{"compound": "amorphous In-Zn oxide (In:Zn = 2:1)", "system": "In atom (bonded to 6 O; to 5 O without the defect; 2.60 Å from the defect) at interstitial H (charge -1; as a hydroxyl; nearest metals Zn at 2.5 Å, In at 2.6 Å, In at 2.6 Å, Zn at 2.7 Å and In at 2.9 Å)", "method": "r2SCAN meta-GGA", "remark": "not checked against measurements; a learned potential made the glass; it may ionize in a larger cell; metals trap two of the electrons, and in HSE06 such forms are almost never as stable as charge +1; includes a lasting rearrangement of the glass; without the cell's charged background, about 0.2 eV higher per unit of positive charge; with the core hole its sign may differ", "initial-state In 1s binding-energy shift (relative to its element's mean in the defect-free film) [eV]": -0.26, "initial-state In 1s binding-energy shift (relative to the same atom without the defect) [eV]": -0.29}
{"compound": "cubic indium sesquioxide", "system": "point defect P(i), defects of charge +5 at 1 × 10²⁰ cm⁻³, no scattering by free electrons or holes", "method": "PBEsol (partly with r²SCAN force constants) + T-matrix and Boltzmann transport", "remark": "the same calculation in r2SCAN missed its lab check on dopants that give free carriers; the defect's scattering is probably a little low; rough, as an atom is too loosely held to be harmonic", "lattice thermal conductivity at 300 K (with only the defect's force-constant change, as if it had no mass) [W/(m K)]": 4.30}
{"compound": "added Ir atom in a-AlN", "system": "averaged over cells with only the lowest-energy site of each counted", "method": "r²SCAN+rVV10 on r²SCAN geometries", "remark": "not checked against measurements; a learned potential made the glass; charge or spin leaves the guest in some cells; inside a band", "transition level above valence band (+3/+2) [eV]": -0.16}
{"compound": "aqueous cleavage of the Ti-O bond of Ti(OH)3-OTi(OH)3 (a cluster model of TiO2) by oxalic acid", "system": "3 added explicit waters, c(etchant) = 1 mol/L, via initial addition of the new group to the metal", "method": "B3LYP-D4/C-PCM", "remark": "this method missed its lab check; the metal has fewer neighbors than in many solids, so may react far more easily than its film; the metal may hold too few waters; ωB97M-V's barriers on metals are below measured ones; forms with a further bridge, which can be much lower, were left out", "Gibbs energy rise at 25 °C (between the two points that set ωB97M-V's barrier) [kJ/mol]": 53.5}